formula	system	method	remark	result
bare Pt(111) slab	reaction Ru(tmm)(CO)3 → Ru(tmm)(CO)2* + CO* (Ru(tmm)(CO)3 = tricarbonyl(trimethylenemethane)ruthenium) at a full inhibitor layer of butylphosphonic acid (bound by BuPO3H2 → PC4H10O3* + ½ H2; 4.8 per nm²), less one molecule per cell,, cell footprint 1.67 nm²	r2SCAN+rVV10	not checked against measurements; the reference layer relaxed to a lower form	reaction energy (from the separated reactants to the adsorbed products) -1.41 eV
W(110) surface covered by half a monolayer of oxygen on triply coordinated sites in a (2×1) pattern	tricarbonyl(trimethylenemethane)ruthenium adsorbed on a full inhibitor layer of aniline (bound by aniline → C6H6N* + ½ H2; 3.5 per nm²), less one molecule per cell,, cell footprint 1.70 nm²	transition-state theory on r2SCAN+rVV10	not checked against measurements; with estimated vibrations	Arrhenius activation energy of molecular desorption (250 °C) 0.87 eV; log10 of the prefactor of molecular desorption in s⁻¹ (250 °C) 17.6; log10 of the rate constant of molecular desorption in s⁻¹ (150 °C) 7.2; log10 of the rate constant of molecular desorption in s⁻¹ (250 °C) 9.2; log10 of the rate constant of molecular desorption in s⁻¹ (350 °C) 10.5
amorphous SiO$_{2}$ surface with an OH density of 4.1 nm⁻²	reaction O-H* + Ru(EtCp)2 → O-Ru(EtCp)* + EtCpH (Ru(EtCp)2 = bis(ethylcyclopentadienyl)ruthenium) at a full inhibitor layer of (tert-butyl)(dimethylamino)dimethylsilane (bound by SiMe2(tBu)(NMe2) + H* → SiC6H15* + C2H7N; 2.1 per nm²), less one molecule per cell,, 10 Pa gas pressure, 1.45 nm² cell	transition-state theory on rev-vdW-DF2//r2SCAN+rVV10	not checked against measurements; one patch of a glass that a learned potential made; the slab has a lower form; with estimated vibrations	Arrhenius activation energy of desorption of the gaseous product (250 °C) 0.89 eV; log10 of the rate constant of desorption of the gaseous product in s⁻¹ (250 °C) 11.9
a-MoO$_{3}$ surface (4.1 OH nm⁻²) representing the native oxide of molybdenum	reaction Mo(PhEt)2 → C16H19Mo* + H* (by C-H scission; Mo(PhEt)2 = bis(ethylbenzene)molybdenum), cell footprint 1.46 nm²	r2SCAN+rVV10	not checked against measurements; one patch of a glass that a learned potential made	reaction energy (from the separated reactants to the adsorbed products) -1.03 eV
hydroxylated (-111) surface of monoclinic ZrO$_{2}$, with 4.5 bridging OH groups per nm²	reaction O-H* + Ru(cymene)(chd) → O-Ru(chd)(cymene·H)* (Ru(cymene)(chd) = (1,3-cyclohexadiene)(p-cymene)ruthenium), 10 Pa gas pressure, 1.33 nm² cell	transition-state theory on r2SCAN+rVV10	this method missed its lab check on sticking probabilities; a lower path may exist; the product can fall back, so it assumes a further step that takes 1 s; with estimated vibrations	log10 of the net rate per site in s⁻¹, ignoring competing reactions (150 °C) -17.5; log10 of the net rate per site in s⁻¹, ignoring competing reactions (250 °C) -17.0; log10 of the net rate per site in s⁻¹, ignoring competing reactions (350 °C) -16.8; log10 of the net rate per site in s⁻¹, ignoring competing reactions (450 °C) -16.5
bare Mo(110)	reaction Ru(acac)2(CO)2 → Ru(acac)(CO)2* + acac* (Ru(acac)2(CO)2 = bis(acetylacetonato)dicarbonylruthenium), 1.54 nm² cell	optB88-vdW//r2SCAN+rVV10	not checked against measurements; a structure isn't fully relaxed	reaction energy (from the separated reactants to the adsorbed products) -5.52 eV
bare (100) face of TiN	H2 adsorbed on a full inhibitor layer of diethyl sulfide (bound by Et2S → C2H5S* + C2H5*; 2.2 per nm²), 10 Pa gas pressure, 1.78 nm² cell	transition-state theory on optB88-vdW//r2SCAN+rVV10	r2SCAN+rVV10 missed its lab check on layers' densities and losses	log10 of the equilibrium fractional coverage by the intact molecule, ignoring reactions (250 °C) -9.8
amorphous HfO$_{2}$ surface with an OH density of 6.7 nm⁻²	reaction O-H* + HfCpCl3 → O-Hf(C5H5)Cl2* + HCl (HfCpCl3 = trichloro(cyclopentadienyl)hafnium) at a full inhibitor layer of acetylacetone (enol) (bound by Hacac + OH* → C5H7O2* + H2O; 3.3 per nm²), less one molecule per cell,, 10 Pa gas pressure, 1.19 nm² cell	transition-state theory on ωB97M-V//r2SCAN+rVV10	not checked against measurements; from a constrained structure, not a true saddle; one patch of a glass that a learned potential made; the inhibitors move aside, over an unknown barrier; the true top may be higher; with estimated vibrations	Arrhenius activation energy of the reaction from the adsorbed state (250 °C) 0.65 eV; log10 of the rate constant of the reaction from the adsorbed state in s⁻¹ (250 °C) 4.8; log10 of the reaction probability per collision (250 °C) -8.5
bare Ru(0001) slab	(2,4-dimethylpentadienyl)(ethylcyclopentadienyl)ruthenium adsorbed on a full inhibitor layer of ethanol (bound by EtOH → C2H5O* + ½ H2; 5.7 per nm²), 10 Pa gas pressure, 1.57 nm² cell	transition-state theory on r2SCAN+rVV10	not checked against measurements; with estimated vibrations	log10 of the equilibrium fractional coverage by the intact molecule, ignoring reactions (250 °C) -10.0
bare Ir(111) slab	bis(ethylcyclopentadienyl)ruthenium adsorbed, 10 Pa gas pressure, 1.02 nm² cell	transition-state theory on rev-vdW-DF2//r2SCAN+rVV10	this method missed its lab check on desorption; crowded by its periodic images; the adsorbed molecule has a nearly broken bond	log10 of the equilibrium fractional coverage by the intact molecule, ignoring reactions (250 °C) 0.0
amorphous Al$_{2}$O$_{3}$ surface with an OH density of 7.2 nm⁻²	reaction [C2H3O2]* + MoO2(acac)2 → acac* + [C2H3O2]MoO2(acac)* (MoO2(acac)2 = bis(acetylacetonato)dioxomolybdenum) at a full inhibitor layer of acetic acid (bound by AcOH + OH* → C2H3O2* + H2O; 5.4 per nm²), less one molecule per cell,, 10 Pa gas pressure, 1.11 nm² cell	transition-state theory on ωB97M-V//r2SCAN+rVV10	not checked against measurements; from a constrained structure, not a true saddle; one patch of a glass that a learned potential made; the product can fall back, so it assumes a further step that takes 1 s; the reference layer relaxed to a lower form; the slab has a lower form; with estimated vibrations	log10 of the net rate per site in s⁻¹, ignoring competing reactions (150 °C) -22.1; log10 of the net rate per site in s⁻¹, ignoring competing reactions (250 °C) -20.7; log10 of the net rate per site in s⁻¹, ignoring competing reactions (350 °C) -20.2
Si$_{0.5}$Ge$_{0.5}$(100) with Si–Ge dimers each carrying OH on the Si and H on the Ge, the OH alternating sides along the row	MoO2Cl2 adsorbed, 10 Pa gas pressure, 1.22 nm² cell	transition-state theory on HSE06-D3(BJ)//r2SCAN+rVV10	not checked against measurements; a lower, reacted state exists; one random arrangement of the alloy	log10 of the equilibrium fractional coverage by the intact molecule, ignoring reactions (250 °C) -4.3